Simulation summary

## amorphous Sn38In35Ga27 oxide
r2SCAN+rVV10 results
remark: a learned potential made the glass
mean Born charge (Ga): 3.04 e
mean Born charge (In): 3.36 e
mean Born charge (O): -2.09 e
mean Born charge (Sn): 4.05 e

## a-Si0.9Ba0.1O0.671N0.82
r2SCAN+rVV10 results
remark: a learned potential made the glass
mean Born charge (Ba): 2.70 e
mean Born charge (N): -2.25 e
mean Born charge (O): -1.91 e
mean Born charge (Si): 3.18 e

## amorphous 69.3ZrO2-30.7La2O3 (mol%)
r2SCAN+rVV10 results
remark: a learned potential made the glass
mean Born charge (La): 4.20 e
mean Born charge (O): -2.61 e
mean Born charge (Zr): 4.96 e

## amorphous 85TiO2-15PbO (mol%)
r2SCAN+rVV10 results
remark: a learned potential made the glass
mean Born charge (O): -2.68 e
mean Born charge (Pb): 3.44 e
mean Born charge (Ti): 5.23 e

## amorphous 60.1SnO2-30.6SiO2-9.3In2O3 (mol%)
r2SCAN+rVV10 results
remark: a learned potential made the glass
mean Born charge (In): 3.31 e
mean Born charge (O): -1.92 e
mean Born charge (Si): 3.40 e
mean Born charge (Sn): 3.96 e

## amorphous 83HfO2-17ZrO2 (mol%)
r2SCAN+rVV10 results
remark: a learned potential made the glass
mean Born charge (Hf): 5.04 e
mean Born charge (O): -2.52 e
mean Born charge (Zr): 5.10 e

## a-As25Sn7Se68
r2SCAN+rVV10 results
remark: a learned potential made the glass
mean Born charge (As): 1.72 e
mean Born charge (Se): -0.94 e
mean Born charge (Sn): 3.03 e

## a-Ge18Sb17Se65
r2SCAN+rVV10 results
remark: a learned potential made the glass
mean Born charge (Ge): 2.52 e
mean Born charge (Sb): 2.82 e
mean Born charge (Se): -1.45 e

## amorphous 85Al2O3-15Y2O3 (mol%)
r2SCAN+rVV10 results
remark: a learned potential made the glass
mean Born charge (Al): 2.75 e
mean Born charge (O): -1.92 e
mean Born charge (Y): 3.62 e

## amorphous 40.8La2O3-59.2HfO2 (mol%)
r2SCAN+rVV10 results
remark: a learned potential made the glass
mean Born charge (Hf): 4.77 e
mean Born charge (La): 4.15 e
mean Born charge (O): -2.57 e

## amorphous 55.1ZnO-32.6SnO2-6.7Al2O3-5.6Ga2O3 (mol%)
r2SCAN+rVV10 results
remark: a learned potential made the glass
mean Born charge (Al): 2.83 e
mean Born charge (Ga): 2.90 e
mean Born charge (O): -2.01 e
mean Born charge (Sn): 3.90 e
mean Born charge (Zn): 2.15 e

## a-Hf0.38Zr0.29La0.21Mg0.12O0.888N0.592
r2SCAN+rVV10 results
remark: a learned potential made the glass
mean Born charge (Hf): 4.53 e
mean Born charge (La): 4.23 e
mean Born charge (Mg): 2.16 e
mean Born charge (N): -3.23 e
mean Born charge (O): -2.63 e
mean Born charge (Zr): 4.72 e

## amorphous 50.6SiO2-20.5Al2O3-28.9SrO (mol%)
r2SCAN+rVV10 results
remark: a learned potential made the glass
mean Born charge (Al): 2.64 e
mean Born charge (O): -1.73 e
mean Born charge (Si): 3.04 e
mean Born charge (Sr): 2.44 e

## a-Ge25As24Te51
r2SCAN+rVV10 results
remark: a learned potential made the glass
mean Born charge (As): 0.36 e
mean Born charge (Ge): 1.94 e
mean Born charge (Te): -1.11 e

## amorphous 33ZrO2-31SiO2-19TiO2-17HfO2 (mol%)
r2SCAN+rVV10 results
remark: a learned potential made the glass
mean Born charge (Hf): 4.94 e
mean Born charge (O): -2.24 e
mean Born charge (Si): 3.65 e
mean Born charge (Ti): 4.57 e
mean Born charge (Zr): 5.03 e

## amorphous 67.5SiO2-24.5B2O3-7.9P2O5 (mol%)
r2SCAN+rVV10 results
remark: a learned potential made the glass
mean Born charge (B): 2.29 e
mean Born charge (O): -1.57 e
mean Born charge (P): 3.46 e
mean Born charge (Si): 3.27 e

## amorphous Si60B26Al14 oxide
r2SCAN+rVV10 results
remark: a learned potential made the glass
mean Born charge (Al): 2.66 e
mean Born charge (B): 2.22 e
mean Born charge (O): -1.59 e
mean Born charge (Si): 3.20 e

## amorphous 33.6La2O3-19.1Ta2O5-32.1SiO2-15.3HfO2 (mol%)
r2SCAN+rVV10 results
remark: a learned potential made the glass
mean Born charge (Hf): 4.70 e
mean Born charge (La): 4.21 e
mean Born charge (O): -2.28 e
mean Born charge (Si): 3.28 e
mean Born charge (Ta): 5.29 e

## a-SiO0.839N0.774
r2SCAN+rVV10 results
remark: a learned potential made the glass
mean Born charge (N): -2.19 e
mean Born charge (O): -1.85 e
mean Born charge (Si): 3.25 e

## a-Sb56Ge8S36
r2SCAN+rVV10 results
remark: a learned potential made the glass
mean Born charge (Ge): 2.22 e
mean Born charge (S): -2.36 e
mean Born charge (Sb): 1.21 e

## amorphous 58.8Ta2O5-16.7Ga2O3-24.6BaO (mol%)
r2SCAN+rVV10 results
remark: a learned potential made the glass
mean Born charge (Ba): 2.92 e
mean Born charge (Ga): 3.32 e
mean Born charge (O): -2.30 e
mean Born charge (Ta): 5.68 e

## amorphous 65TiO2-35ZrO2 (mol%)
r2SCAN+rVV10 results
remark: a learned potential made the glass
mean Born charge (O): -2.62 e
mean Born charge (Ti): 5.11 e
mean Born charge (Zr): 5.50 e

## amorphous 52.9ZrO2-19.1Al2O3-16.9Nb2O5-11Y2O3 (mol%)
r2SCAN+rVV10 results
remark: a learned potential made the glass
mean Born charge (Al): 3.07 e
mean Born charge (Nb): 5.60 e
mean Born charge (O): -2.36 e
mean Born charge (Y): 4.02 e
mean Born charge (Zr): 5.07 e

## an amorphous solid of 28.7% BaO, 27.9% Bi2O3, 43.3% SiO2 by moles
r2SCAN+rVV10 results
remark: a learned potential made the glass
mean Born charge (Ba): 2.78 e
mean Born charge (Bi): 3.67 e
mean Born charge (O): -2.14 e
mean Born charge (Si): 3.28 e